DFT results

compound; symmetry; theory; CBM effective mass [m_0]
K2Li2SeTe; P4mm; mBJ; 0.38